Simulation summary

Q: What does DFT-r2SCAN give for the 121Sb nuclear gamma resonance (NGR) spectrum of tetragonal Zr2Pd9Sb in P4/mmm?
A: The Sb Mössbauer shift δ (w.r.t. InSb) is 0.74 mm/s, the quadrupole coupling eQV_zz at the Sb site is -2.21 mm/s, the Vzz at the Sb nucleus is 5.04 ×10²¹ V/m² and the quadrupole asymmetry parameter for antimony is 0.00.

Q: What does DFT-r2SCAN give for trigonal Y2CuAl3 in P3m1?
A: The ρλ product along the least favorable axis is 69.2 ×10⁻¹⁶ Ω m².

Task: estimate the r2SCAN+rVV10 result for BaSrPbCl6 in P-31c.
Answer: ΔE_hull 104 meV per atom, cohesive energy of the solid 4.06 eV/atom, theoretical density 3.50 g cm⁻³ and energy of formation including the spin-orbit interaction -2.338 eV/atom

Q: What does DFT-r2SCAN give for monoclinic K2Cd(N3)4 in C2/m?
A: The me* (DOS) is 6.9 m_e, the effective density of states in the conduction band at 300 K is 4.5e+20 cm⁻³, the CB1–CB2 separation is 1.21 eV, the hole effective mass mh* is 2.9 m_e, the density-of-states mass md* for holes is 5.4 m_e and the Nv at 300 K is 3.2e+20 cm⁻³.

Task: estimate the r2SCAN+rVV10 result for monoclinic Na3SiTe3 in P2_1/c.
Answer: Vzz at the Si nucleus -2.54 ×10²¹ V/m² and quadrupole asymmetry parameter for silicon 0.11

Task: estimate the r2SCAN+rVV10 result for rhombohedral CsKO in R3m.
Answer: 5p-projected electron count per Cs site in the occupied bands 5.9, occupied Cs 5p band center relative to the valence band maximum -8.54 eV, 3p-projected electron count per K site in the occupied bands 6.0, occupied K 3p band center relative to the valence band maximum -13.49 eV, 2p-projected electron count per O site in the occupied bands 5.4 and occupied O 2p band center relative to the valence band maximum -0.34 eV

Task: estimate the DFT-r2SCAN result for orthorhombic Ti3Ga2Al3 in Pmmm.
Answer: mean imaginary dielectric constant ε₂ due to interband transitions at wavelengths of 800 to 2500 nm 31

Task: estimate the r2SCAN+U result for orthorhombic AcFeO3 in Imma.
Answer: mean net atomic charge of Fe from Bader analysis 1.88 e, mean net atomic charge of Ac from Bader analysis 2.28 e and mean net atomic charge of O from Bader analysis -1.39 e

Task: estimate the DFT-r2SCAN result for orthorhombic ZrVIr in Imma.
Answer: Fermi-level density of states 0.63 per eV per atom

Q: What does DFT-r2SCAN give for UCr2Al20 in Fd-3m?
A: The Fermi-level density of states is 0.47 per eV per atom.

Q: What does r2SCAN+rVV10 give for tetragonal Rb4VS4 in P4_2/nmc?
A: The ΔE_hull is 0.0 meV per atom, the cohesive energy of the solid is 3.64 eV/atom and the theoretical density is 3.02 g cm⁻³.

Task: estimate the r2SCAN+rVV10 result for orthorhombic ZrSiTe4 in Cmc2_1.
Answer: mean atomic volume 29.3 Å3/atom